Computed values

GGA-PBEsol predicts that Co substituting for Cu in Ti3Cu2Al in P4/mmm (1 in 8) (remark: doubtful) has a net spin moment of the cell of 0.655 μB.
r²SCAN gives an iron atom occupying a tin lattice site in Sr2SnO4 in P4_2/ncm, no. 138 (1 of 4 replaced) a net spin moment of the cell of 4 μB and a largest spin moment on one atom of 3.297 μB.
MS1 gives In substituting for Zn (site 3 of 4) in Cd4Zn4S7Se in P3m1 (1 in 12) (remark: doubtful: the moment doesn't fit the electron count, so bands are partly filled on this k-mesh) a net spin moment of the cell of 0.875 μB and a largest spin moment on one atom of 0.276 μB.
AK13 gives a mercury atom occupying a gold lattice site in CsAuZnTe2 in Cmme, no. 67 (doped with 12.5% mercury) a net spin moment of the cell of 1 μB and a largest spin moment on one atom of 0.195 μB.
GGA-PBEsol predicts that an iron atom occupying a cadmium lattice site in CdTe (1 of 16 replaced) has a net spin moment of the cell of 4 μB and a largest spin moment on one atom of 3.007 μB.
PBEsol0 gives a neutral phosphorus vacancy (4-fold site) in Na3Ca3InP4 in P6_3mc, no. 186 (44 atoms/cell) (remark: doubtful) a net spin moment of the cell of 0.500 μB and a largest spin moment on one atom of 0.011 μB.
GGA-PBEsol predicts that a neutral gallium vacancy (site 2 of 6) in Ga8N7P in Cm, no. 8 (32 atoms/cell) (remark: doubtful) has a net spin moment of the cell of 0.125 μB and a largest spin moment on one atom of 0.022 μB.
MS1 predicts that a neutral native nitrogen interstitial in ScInN2 in C2/c, no. 15 (32 atoms/cell) has a net spin moment of the cell of 1 μB and a largest spin moment on one atom of 0.250 μB.
GGA-PBEsol predicts that Ti substituting for Al (4-fold site) in Ca2Al2O5 in Ima2 (1 in 8) has a net spin moment of the cell of 1 μB and a largest spin moment on one atom of 0.527 μB.
r²SCAN+rVV10 predicts that an iron atom occupying a zinc lattice site (site 2 of 2) in CaZn2O3 in P3m1, no. 156 (1 of 8 replaced) (remark: doubtful: the moment doesn't fit the electron count, so bands are partly filled on this k-mesh) has a net spin moment of the cell of 4.375 μB and a largest spin moment on one atom of 3.750 μB.
GGA-PBEsol gives a bismuth atom occupying a tellurium lattice site in Cd2Zn2Se3Te in C2, no. 5 (1 of 4 replaced) (remark: doubtful) a net spin moment of the cell of 0.214 μB and a largest spin moment on one atom of 0.050 μB.
GGA-PBEsol gives a neutral zirconium vacancy in HfZr2TiO8 in C2/m, no. 12 (36 atoms/cell) a net spin moment of the cell of 2.075 μB and a largest spin moment on one atom of 0.884 μB.